Simulation summary

We ran DFT-PBE on rhombohedral Bi3Sb5 (R3m) and found that its lattice parameter along the a axis is 8.927 Å, its c-axis lattice parameter is 11.79 Å, its density is 7.568 g/cc and its mean nearest-neighbor separation is 2.984 Å.